Simulation summary

Within HSE06 hybrid DFT, CsMg2I5 (space group No. 5) is found to have a theoretical Eg of 4.60 eV.
Within HSE06+D3, C4H6N2S2Sn (space group No. 59) (at 4 GPa) is found to have a theoretical Eg of 4.67 eV.
FeSn2 (space group No. 70) was studied in HSEsol, where its theoretical Eg equals 0.00 eV.
ScHfIrCo (space group No. 216) (biaxially strained by +1% in the (110) plane) was studied in DFT (PBEsol), where its theoretical Eg equals 0.00 eV.
Within DFT-LDA, La4Ru4AlGa (space group C2) (+2.4% biaxial strain in the (100) plane) is found to have a theoretical Eg of 0.00 eV.
NiNb2S4Se2 (space group No. 12) was studied in HISS, where its theoretical Eg equals 0.00 eV.
CaZrPI (space group R3m) was studied in sX-LDA, where its theoretical Eg equals 0.00 eV.
WFe3 (space group No. 123) was studied in DFT (PBEsol), where its theoretical Eg equals 0.00 eV.
ZrSnSi2O8 (space group I-4) (+3% biaxial strain in the (001) plane, other dimensions held) was studied in HSE06 hybrid DFT, where its theoretical Eg equals 4.09 eV.
Within DFT (PBEsol), Hf3NbN4 (space group No. 69) is found to have a theoretical Eg of 0.00 eV.
When unstrained HfSiO4 (amorphous) is measured, the band gap is 6.0 eV. Within AM05, HfSiO4 (space group No. 65) (biaxially strained by -1.2% in the (010) plane) is found to have a theoretical Eg of 1.88 eV.
Within BLYP, CaPdPO6 (space group P312) (on the lattice of BaPdPO6) is found to have a theoretical Eg of 0.00 eV.